Relaxed structures from a DFT study of Si on C's site near the interface of nitrided SiO2 on 4H-SiC(11-20)

They can include metastable forms and reference structures, such as a clean host or a free molecule. Learned potentials proposed many of the starting structures, and made any amorphous part.

A periodic cell (C67H4N12O60Si108, charge +3, net moment 1 μB), relaxed in r2SCAN:
251
Lattice="10.6618 0 0 0 10.0772 0 0.2082 1.0451 27.3764" pbc="T T T"
Si 4.789 5.434 0.405
Si 2.607 0.108 0.504
C 2.694 2.057 0.459
Si 0.894 2.85 0.581
Si 9.828 5.394 0.614
Si 8.05 0.418 0.694
Si 6.286 2.84 0.742
Si 0.887 7.84 0.708
Si 6.255 7.871 0.686
C 6.331 9.72 0.673
N 0.738 4.627 0.774
N 6.256 4.623 0.849
N 4.648 7.106 0.828
N 0.983 9.589 0.825
N 7.866 2.166 0.897
N 9.971 7.133 0.884
C 0.039 2.129 2.117
Si 3.542 2.388 2.114
C 8.91 4.681 2.129
Si 1.514 5.337 2.14
C 3.615 9.662 2.098
C 8.963 9.713 2.149
Si 0.072 0.235 2.156
Si 5.406 0.232 2.183
C 5.377 2.135 2.221
Si 8.905 2.789 2.174
Si 3.606 4.606 2.191
Si 7.165 5.317 2.212
C 1.841 7.175 2.188
C 7.199 7.198 2.155
Si 3.647 7.748 2.18
Si 8.976 7.817 2.18
Si 2.71 0.181 3.722
Si 8.085 0.269 3.732
C 2.681 2.094 3.73
C 8.069 2.169 3.749
Si 0.9 2.74 3.712
Si 9.777 5.3 3.74
C 9.824 7.194 3.749
Si 6.323 7.842 3.744
C 0.932 9.69 3.732
C 6.301 9.72 3.728
Si 6.279 2.776 3.772
C 0.903 4.643 3.758
C 6.346 4.676 3.787
C 4.541 7.251 3.777
Si 0.945 7.806 3.762
Si 4.635 5.394 3.959
Si 0.063 0.251 5.292
Si 5.403 0.258 5.28
C 0.056 2.143 5.274
C 5.388 2.154 5.286
Si 3.613 2.761 5.281
Si 8.943 2.771 5.301
C 3.609 4.658 5.339
C 8.96 4.66 5.3
Si 1.83 5.298 5.295
Si 7.203 5.304 5.329
C 1.848 7.19 5.282
C 7.184 7.196 5.283
Si 3.623 7.832 5.312
Si 8.957 7.822 5.299
C 3.619 9.709 5.273
C 8.95 9.706 5.277
Si 2.725 0.261 6.83
Si 8.061 0.26 6.827
C 2.725 2.153 6.82
C 8.054 2.153 6.833
Si 0.947 2.773 6.825
Si 6.278 2.778 6.837
C 0.955 4.662 6.828
C 6.284 4.669 6.839
Si 9.847 5.298 6.841
C 4.509 7.191 6.837
C 9.844 7.191 6.826
Si 0.956 7.816 6.835
Si 6.288 7.821 6.829
C 0.953 9.702 6.828
C 6.282 9.706 6.813
Si 4.505 5.296 6.88
C 10.723 2.15 8.362
C 5.388 2.154 8.359
Si 3.611 2.774 8.381
Si 8.944 2.774 8.381
C 3.614 4.662 8.39
C 8.95 4.663 8.369
Si 1.838 5.293 8.378
Si 7.174 5.299 8.381
C 1.847 7.188 8.36
C 7.178 7.191 8.354
Si 3.621 7.82 8.384
Si 8.954 7.817 8.37
C 3.616 9.707 8.365
C 8.951 9.703 8.361
Si 0.066 10.334 8.381
Si 5.395 10.338 8.36
C 2.72 2.15 9.92
C 8.052 2.152 9.917
Si 0.938 2.769 9.917
Si 6.272 2.779 9.904
C 0.948 4.658 9.907
C 6.284 4.667 9.909
Si 4.506 5.298 9.925
Si 9.829 5.289 9.918
C 4.517 7.193 9.914
C 9.847 7.184 9.895
Si 0.963 7.814 9.909
Si 6.296 7.82 9.901
C 0.954 9.701 9.927
C 6.285 9.705 9.884
Si 2.732 10.333 9.923
Si 8.064 10.336 9.91
C 5.391 2.163 11.429
Si 1.837 5.281 11.449
C 1.859 7.185 11.423
C 7.188 7.193 11.423
Si 8.976 7.816 11.444
C 8.952 9.705 11.443
Si 5.408 10.341 11.426
C 10.715 2.145 11.451
Si 3.597 2.779 11.475
Si 8.925 2.759 11.479
C 3.629 4.671 11.451
C 8.937 4.654 11.459
Si 7.157 5.298 11.457
Si 3.644 7.817 11.472
C 3.618 9.71 11.466
Si 10.73 10.327 11.49
C 2.678 2.161 13.048
Si 0.897 2.735 13.032
Si 6.256 2.785 12.996
C 0.945 4.64 12.992
C 6.278 4.674 13.026
Si 4.489 5.304 13.022
Si 9.847 5.291 12.982
C 4.563 7.185 13.026
C 9.901 7.182 12.964
Si 1.009 7.809 13
Si 6.332 7.814 12.996
C 6.303 9.704 12.954
Si 8.075 10.317 13.024
Si 2.719 10.356 13.025
C 8.03 2.139 13.05
C 0.958 9.691 13.081
N 2.034 7.119 14.243
N 10.583 2.015 14.334
N 5.232 2.153 14.262
N 3.499 4.638 14.321
N 7.34 7.147 14.28
N 9.029 9.585 14.339
Si 1.894 5.384 14.439
Si 5.363 10.47 14.393
Si 3.653 2.885 14.499
Si 7.248 5.383 14.492
Si 3.608 7.838 14.51
Si 8.945 7.825 14.474
C 3.662 9.703 14.496
Si 8.999 2.777 14.564
C 9.01 4.679 14.56
Si 10.621 10.344 14.589
H 3.167 10.056 15.412
O 6.379 10.111 15.576
O 0.928 5.17 15.743
H 8.414 2.267 15.82
O 6.46 4.931 15.816
O 9.661 7.118 15.763
Si 9.989 5.504 15.949
O 4.208 7.319 15.912
O 3.149 2.522 16.007
O 0.459 9.871 16.072
O 4.161 4.676 17.127
Si 6.414 10.015 17.17
Si 5.743 5.043 17.253
Si 3.338 3.32 17.437
O 9.531 5.042 17.419
Si 4.654 7.593 17.45
O 5.152 9.119 17.616
O 7.799 9.334 17.569
Si 0.54 9.959 17.718
O 6.417 1.417 17.759
O 5.855 6.561 17.776
O 0.377 1.44 18.072
O 1.892 3.574 18.075
O 6.416 3.99 18.262
O 1.968 9.432 18.253
O 4.225 2.498 18.52
O 3.427 7.326 18.459
O 10.095 9.123 18.565
Si 5.836 2.554 18.724
Si 0.931 2.64 18.986
Si 9.865 4.996 19.006
Si 8.539 9.26 19.001
O 0.424 6.021 19.323
Si 2.74 8.498 19.337
O 10.311 3.507 19.442
O 7.892 7.992 19.76
O 8.605 5.457 19.919
O 8.268 10.558 19.939
O 3.942 9.309 20.045
O 1.806 2.091 20.224
O 6.31 2.299 20.229
O 1.775 7.902 20.493
Si 0.653 6.777 20.741
Si 8.424 6.847 20.752
Si 7.208 1.167 20.959
O 9.887 7.379 21.238
Si 4.555 9.77 21.457
O 6.144 10.114 21.461
Si 2.337 1.795 21.699
O 3.741 1.029 21.838
O 1.038 5.705 21.907
O 7.436 6.628 22.009
O 8.058 1.914 22.127
O 1.159 0.933 22.426
O 4.261 8.578 22.519
O 2.598 3.147 22.566
O 9.686 4.077 22.63
O 6.995 4.191 22.892
Si 8.32 3.251 23.005
Si 0.179 5.12 23.146
Si 6.801 5.764 23.226
O 5.266 6.274 23.506
Si 4.899 7.844 23.789
O 10.159 6.309 23.984
Si 0.999 10.807 24.012
Si 2.294 3.346 24.131
O 6.329 8.525 24.07
O 1.198 4.507 24.247
O 10.114 10.7 24.41
O 1.857 9.528 24.483
O 8.558 2.782 24.557
O 7.615 5.969 24.632
O 1.657 2.005 24.781
O 3.607 3.688 25.022
Si 9.027 6.633 25.049
O 8.855 8.238 24.992
O 3.963 8.129 25.112
O 7.542 10.512 25.053
Si 8.885 1.328 25.159
Si 7.41 8.92 25.158
Si 2.807 9.101 25.698
Si 4.055 3.955 26.526
O 9.378 6.12 26.56
O 6.92 8.364 26.62
O 3.376 10.405 26.568
H 0.365 3.559 26.733
O 4.161 5.625 26.684
O 9.193 1.331 26.757
O 5.605 3.476 26.805
O 1.852 8.324 26.768
H 5.996 11.097 27.155

A periodic cell (C67H4N12O60Si108, charge +4), relaxed in r2SCAN:
251
Lattice="10.6618 0 0 0 10.0772 0 0.2082 1.0451 27.3764" pbc="T T T"
Si 3.426 6.037 0.048
Si 2.624 0.172 0.542
C 2.672 2.103 0.479
Si 0.901 2.858 0.588
Si 9.877 5.381 0.629
Si 6.155 7.822 0.648
Si 8.002 0.426 0.677
C 6.295 9.693 0.668
Si 6.198 2.855 0.792
N 0.833 4.653 0.799
N 4.469 7.226 0.795
Si 0.942 7.827 0.817
N 1.012 9.559 0.8
N 7.807 2.184 0.879
N 10.031 7.13 0.855
N 5.954 4.562 1.123
Si 4.268 4.696 1.805
Si 0.059 0.236 2.135
C 0.025 2.133 2.099
Si 3.571 2.551 2.117
Si 8.879 2.788 2.144
C 8.896 4.684 2.095
Si 1.722 5.334 2.124
C 7.154 7.182 2.117
Si 8.952 7.819 2.138
C 3.597 9.707 2.123
C 8.95 9.714 2.121
Si 5.399 0.227 2.198
Si 7.107 5.301 2.23
C 5.361 2.074 2.256
C 1.874 7.176 2.257
Si 3.637 7.84 2.256
Si 2.711 0.243 3.717
Si 8.083 0.27 3.719
C 2.694 2.143 3.709
C 8.074 2.17 3.738
Si 0.919 2.751 3.692
C 0.998 4.651 3.699
Si 9.816 5.307 3.691
C 9.815 7.204 3.717
Si 6.333 7.84 3.741
C 0.934 9.71 3.716
C 6.308 9.708 3.732
Si 6.282 2.771 3.776
C 6.358 4.68 3.843
C 4.548 7.272 3.79
Si 0.932 7.827 3.781
Si 4.624 5.402 3.911
Si 0.066 0.267 5.276
Si 5.407 0.264 5.274
C 0.068 2.159 5.259
C 5.393 2.157 5.293
Si 3.619 2.78 5.263
Si 8.956 2.781 5.281
C 3.624 4.676 5.3
C 9 4.67 5.271
Si 1.853 5.306 5.281
Si 7.226 5.308 5.34
C 1.849 7.201 5.285
C 7.196 7.197 5.282
Si 8.959 7.828 5.283
Si 3.624 7.854 5.315
C 3.617 9.728 5.266
C 8.957 9.713 5.265
Si 2.731 0.277 6.82
Si 8.068 0.269 6.813
C 2.733 2.167 6.812
C 8.067 2.163 6.822
Si 0.954 2.785 6.812
Si 6.285 2.786 6.832
C 0.971 4.672 6.814
C 6.303 4.675 6.849
Si 9.862 5.307 6.823
C 4.516 7.201 6.833
C 9.851 7.2 6.815
Si 0.961 7.828 6.832
Si 6.297 7.828 6.82
C 0.958 9.715 6.819
C 6.289 9.712 6.811
Si 4.519 5.305 6.854
C 0.07 2.159 8.355
C 5.397 2.161 8.358
Si 3.616 2.785 8.371
Si 8.948 2.784 8.37
C 3.628 4.672 8.374
C 8.964 4.672 8.359
Si 1.846 5.303 8.366
Si 7.181 5.307 8.382
C 1.854 7.197 8.357
C 7.185 7.198 8.352
Si 3.63 7.829 8.379
Si 8.962 7.825 8.36
C 3.621 9.715 8.361
C 8.957 9.711 8.353
Si 0.072 10.345 8.371
Si 5.403 10.346 8.353
C 2.728 2.158 9.916
C 8.061 2.159 9.913
Si 0.939 2.779 9.913
Si 6.273 2.787 9.902
C 0.96 4.666 9.9
C 6.295 4.674 9.912
Si 4.509 5.306 9.918
Si 9.833 5.298 9.911
C 4.523 7.2 9.914
C 9.852 7.192 9.891
Si 0.971 7.823 9.907
Si 6.306 7.828 9.898
C 0.958 9.709 9.923
C 6.29 9.711 9.882
Si 2.74 10.343 9.918
Si 8.072 10.344 9.904
C 5.395 2.169 11.429
C 10.722 2.153 11.449
C 3.634 4.677 11.447
Si 1.838 5.291 11.449
C 1.862 7.192 11.423
C 7.193 7.199 11.425
Si 8.984 7.824 11.444
C 8.957 9.711 11.44
Si 5.416 10.347 11.426
Si 3.596 2.788 11.477
Si 8.925 2.768 11.479
C 8.947 4.661 11.457
Si 7.157 5.306 11.462
Si 3.651 7.824 11.472
C 3.62 9.717 11.466
Si 10.737 10.336 11.49
C 8.034 2.146 13.05
C 2.682 2.167 13.049
Si 0.897 2.742 13.037
Si 6.255 2.792 13.002
C 0.951 4.646 12.993
C 6.281 4.68 13.028
Si 4.489 5.312 13.025
Si 9.845 5.3 12.988
C 4.566 7.191 13.027
C 9.904 7.188 12.966
Si 1.014 7.817 13.004
Si 6.338 7.821 13
C 6.306 9.71 12.954
Si 8.081 10.323 13.028
Si 2.724 10.363 13.027
C 0.96 9.698 13.081
N 2.037 7.126 14.245
N 10.583 2.019 14.335
N 5.232 2.157 14.265
N 3.497 4.642 14.321
N 7.344 7.152 14.283
N 9.034 9.59 14.339
Si 1.893 5.394 14.449
Si 5.367 10.473 14.398
Si 3.652 2.89 14.512
Si 7.246 5.389 14.503
Si 3.611 7.844 14.516
Si 8.948 7.83 14.483
C 3.663 9.709 14.497
Si 9 2.783 14.571
C 9.01 4.684 14.564
Si 10.626 10.348 14.597
H 3.173 10.061 15.416
O 6.381 10.104 15.578
O 0.929 5.172 15.748
H 8.408 2.269 15.822
O 6.449 4.933 15.818
O 9.664 7.12 15.768
O 4.217 7.318 15.91
O 3.139 2.524 16.014
Si 9.989 5.507 15.959
O 0.47 9.86 16.07
O 4.151 4.665 17.136
Si 6.415 10.009 17.175
Si 5.733 5.037 17.261
O 9.527 5.034 17.421
Si 3.332 3.307 17.457
Si 4.651 7.59 17.454
O 5.149 9.117 17.619
O 7.8 9.326 17.571
Si 0.539 9.947 17.721
O 6.422 1.414 17.753
O 5.847 6.555 17.783
O 0.353 1.43 18.055
O 1.891 3.544 18.113
O 6.412 3.983 18.263
O 1.969 9.439 18.272
O 3.413 7.32 18.446
O 4.227 2.481 18.527
O 10.096 9.103 18.56
Si 5.838 2.545 18.726
Si 0.904 2.609 18.998
Si 9.854 4.979 19.012
Si 8.543 9.248 19.002
O 0.42 5.994 19.331
Si 2.733 8.482 19.342
O 10.289 3.486 19.445
O 7.89 7.984 19.762
O 8.593 5.446 19.919
O 8.28 10.548 19.943
O 3.949 9.264 20.065
O 6.316 2.284 20.227
O 1.73 2.013 20.251
O 1.77 7.882 20.496
Si 0.649 6.755 20.746
Si 8.418 6.836 20.752
Si 7.217 1.158 20.958
O 9.883 7.358 21.242
Si 4.565 9.775 21.455
O 6.154 10.098 21.46
Si 2.315 1.732 21.707
O 3.765 1.048 21.803
O 1.039 5.69 21.918
O 7.427 6.623 22.009
O 8.054 1.915 22.13
O 1.233 10.851 22.479
O 2.513 3.093 22.569
O 9.652 4.1 22.64
O 4.24 8.629 22.576
O 6.965 4.19 22.897
Si 8.294 3.256 23.006
Si 10.824 5.122 23.152
Si 6.813 5.763 23.237
O 5.275 6.288 23.53
Si 4.957 7.862 23.777
O 10.184 6.34 23.989
O 6.387 8.53 24.023
Si 2.244 3.31 24.136
Si 0.945 10.765 24.052
O 1.152 4.473 24.262
O 10.049 10.711 24.374
O 8.518 2.795 24.561
O 7.649 5.968 24.629
O 1.693 9.46 24.703
O 1.627 1.958 24.796
O 3.564 3.65 25.01
Si 9.052 6.636 25.065
O 8.866 8.243 25.061
O 7.51 10.512 25.081
Si 8.842 1.344 25.163
O 4.032 8.194 25.156
Si 7.411 8.917 25.177
Si 2.894 9.21 25.697
Si 3.951 4.045 26.507
O 3.806 5.743 26.522
O 9.451 6.106 26.563
O 6.832 8.34 26.585
O 3.39 10.492 26.566
H 0.359 3.628 26.731
O 9.177 1.352 26.755
O 5.506 3.64 26.817
O 2.256 8.154 26.935
H 5.948 11.104 27.17

A periodic cell (C67H4N12O60Si108, charge +4), relaxed in r2SCAN:
251
Lattice="10.6618 0 0 0 10.0772 0 0.2082 1.0451 27.3764" pbc="T T T"
Si 5.262 5.768 0.056
Si 2.634 0.114 0.523
C 2.711 2.049 0.503
Si 0.911 2.867 0.586
Si 9.861 5.384 0.623
C 6.377 9.734 0.633
Si 8.093 0.449 0.708
Si 6.321 2.883 0.747
N 0.763 4.641 0.743
Si 0.891 7.865 0.71
N 6.344 4.672 0.826
Si 6.25 7.933 0.785
N 0.999 9.617 0.807
N 7.898 2.194 0.884
N 4.671 7.137 0.901
N 9.971 7.141 0.855
Si 3.666 4.654 1.83
Si 0.104 0.259 2.149
C 0.064 2.148 2.115
Si 3.603 2.48 2.138
C 8.957 4.697 2.14
Si 1.606 5.36 2.094
C 3.644 9.674 2.098
C 8.992 9.73 2.149
Si 5.432 0.249 2.179
C 5.425 2.118 2.199
Si 8.94 2.809 2.174
Si 7.23 5.33 2.216
C 1.832 7.217 2.179
C 7.24 7.217 2.157
Si 3.631 7.771 2.206
Si 9.015 7.833 2.174
Si 2.738 0.212 3.709
Si 8.111 0.279 3.727
C 2.717 2.11 3.719
C 8.099 2.176 3.739
Si 0.945 2.772 3.694
Si 6.312 2.779 3.746
C 0.951 4.67 3.716
C 6.367 4.683 3.746
Si 9.836 5.312 3.731
C 9.85 7.21 3.74
Si 0.963 7.834 3.744
Si 6.336 7.851 3.749
C 0.959 9.714 3.724
C 6.329 9.72 3.716
Si 4.642 5.381 3.786
C 4.558 7.247 3.76
Si 3.636 2.776 5.246
C 3.643 4.671 5.229
Si 1.859 5.311 5.246
Si 0.09 0.271 5.272
Si 5.424 0.268 5.26
C 0.086 2.164 5.256
C 5.415 2.162 5.264
Si 8.972 2.787 5.284
C 8.984 4.675 5.278
Si 7.22 5.309 5.295
C 1.87 7.204 5.263
C 7.207 7.201 5.27
Si 3.646 7.835 5.292
Si 8.98 7.833 5.283
C 3.645 9.713 5.257
C 8.976 9.718 5.268
Si 2.751 0.272 6.804
Si 8.085 0.271 6.81
C 2.752 2.166 6.797
C 8.08 2.163 6.817
Si 0.97 2.789 6.803
Si 6.299 2.787 6.812
C 0.986 4.676 6.797
C 6.307 4.675 6.809
Si 4.525 5.305 6.808
Si 9.867 5.309 6.815
C 4.53 7.197 6.818
C 9.866 7.201 6.812
Si 0.98 7.828 6.813
Si 6.309 7.829 6.81
C 0.976 9.715 6.814
C 6.305 9.714 6.798
C 0.084 2.161 8.345
C 5.41 2.162 8.339
C 3.638 4.673 8.341
Si 1.854 5.305 8.348
C 1.866 7.198 8.344
C 7.197 7.199 8.339
C 3.635 9.715 8.35
C 8.971 9.712 8.348
Si 5.416 10.347 8.339
Si 3.628 2.786 8.354
Si 8.96 2.785 8.363
C 8.973 4.673 8.35
Si 7.188 5.309 8.354
Si 3.643 7.827 8.363
Si 8.976 7.827 8.353
Si 0.088 10.346 8.363
C 2.739 2.16 9.899
C 8.071 2.161 9.902
Si 0.95 2.781 9.902
Si 6.283 2.788 9.886
C 0.969 4.668 9.886
C 6.303 4.675 9.887
Si 4.517 5.308 9.892
Si 9.842 5.3 9.9
C 4.532 7.201 9.902
C 9.863 7.193 9.883
Si 0.983 7.824 9.895
Si 6.315 7.829 9.885
C 0.969 9.71 9.917
C 6.301 9.713 9.87
Si 2.751 10.343 9.904
Si 8.084 10.345 9.896
C 5.403 2.171 11.412
C 10.729 2.155 11.437
C 3.643 4.68 11.425
C 8.953 4.663 11.443
Si 1.846 5.293 11.434
Si 7.165 5.307 11.442
C 1.871 7.195 11.413
C 7.201 7.2 11.412
Si 8.991 7.825 11.435
C 8.966 9.713 11.432
Si 5.424 10.348 11.413
Si 3.605 2.789 11.459
Si 8.934 2.769 11.468
Si 3.659 7.825 11.461
C 3.629 9.718 11.454
Si 10.746 10.337 11.483
C 6.314 9.713 12.943
C 8.04 2.148 13.037
C 2.688 2.168 13.028
Si 0.904 2.744 13.023
Si 6.263 2.792 12.986
C 0.956 4.649 12.977
C 6.287 4.682 13.009
Si 4.497 5.314 13.006
Si 9.853 5.302 12.973
C 4.572 7.194 13.021
C 9.91 7.191 12.956
Si 1.019 7.819 12.993
Si 6.342 7.822 12.989
Si 8.088 10.323 13.018
Si 2.728 10.363 13.015
C 0.965 9.701 13.08
N 5.239 2.156 14.249
N 2.039 7.127 14.235
N 10.589 2.026 14.323
N 3.504 4.643 14.3
N 7.348 7.152 14.272
N 9.037 9.593 14.333
Si 1.898 5.394 14.432
Si 5.369 10.472 14.385
Si 3.658 2.891 14.485
C 9.016 4.687 14.547
Si 7.253 5.389 14.484
Si 3.611 7.843 14.512
Si 8.953 7.833 14.471
C 3.666 9.709 14.485
Si 9.005 2.788 14.556
Si 10.625 10.356 14.597
H 3.176 10.064 15.404
O 6.367 10.088 15.574
O 0.931 5.172 15.732
H 8.415 2.273 15.807
O 6.461 4.92 15.799
O 9.67 7.123 15.757
Si 9.991 5.508 15.943
O 4.187 7.32 15.921
O 3.132 2.526 15.982
O 0.44 9.907 16.094
O 4.159 4.665 17.106
Si 5.742 5.027 17.238
Si 6.397 9.988 17.169
Si 3.326 3.314 17.419
O 9.514 5.036 17.402
Si 4.647 7.574 17.461
O 5.128 9.107 17.628
O 7.769 9.28 17.566
O 6.421 1.394 17.747
Si 0.53 9.931 17.745
O 5.86 6.546 17.758
O 1.884 3.569 18.064
O 0.44 1.393 18.183
O 6.406 3.967 18.248
O 1.939 9.328 18.239
O 4.212 2.472 18.485
O 3.45 7.278 18.498
O 10.062 9.099 18.567
Si 5.82 2.53 18.702
Si 0.953 2.656 19.03
Si 9.836 4.977 18.993
Si 8.506 9.218 18.999
O 0.389 6.008 19.313
O 10.294 3.494 19.429
Si 2.714 8.438 19.351
O 7.855 7.96 19.779
O 8.576 5.427 19.916
O 8.223 10.521 19.926
O 3.872 9.305 20.066
O 6.266 2.262 20.216
O 1.843 2.245 20.314
O 1.76 7.839 20.519
Si 0.613 6.735 20.744
Si 8.392 6.808 20.76
Si 7.155 1.12 20.938
O 9.853 7.349 21.246
Si 4.502 9.767 21.464
O 6.097 10.066 21.451
Si 2.377 1.895 21.776
O 3.733 1.042 21.871
O 0.957 5.634 21.901
O 7.42 6.564 22.037
O 7.99 1.846 22.126
O 1.166 1.078 22.506
O 4.205 8.576 22.542
O 9.598 4.007 22.648
O 2.725 3.203 22.693
O 6.931 4.128 22.939
Si 8.245 3.164 23.019
Si 10.743 5.067 23.134
Si 6.761 5.705 23.241
O 5.227 6.243 23.517
Si 4.851 7.811 23.777
O 10.041 6.263 23.958
O 6.293 8.486 24.072
Si 1.054 10.867 24.081
Si 2.29 3.43 24.224
O 1.077 4.47 24.255
O 1.946 9.58 24.473
O 10.166 10.67 24.48
O 8.463 2.648 24.558
O 7.527 5.923 24.689
O 1.742 2.045 24.88
Si 8.98 6.519 25.106
Si 8.89 1.242 25.207
O 3.501 4.013 25.168
O 3.972 8.067 25.16
O 8.787 8.129 25.173
Si 7.344 8.79 25.2
O 7.555 10.366 25.233
Si 2.83 9.108 25.722
O 9.37 6.019 26.597
O 3.428 10.389 26.596
H 0.405 3.547 26.732
Si 4.021 3.997 26.67
O 6.625 8.069 26.661
O 9.241 1.346 26.781
O 5.605 3.614 26.789
O 1.842 8.344 26.756
H 6.024 1.042 27.132
O 4.151 5.735 27.267
